Crystal, System, Method, Ionization energy [eV]
MoTe2, "sheet, +4.8% uniaxial strain along a shortest lattice vector, other dimensions held", GGA-PBE, 4.90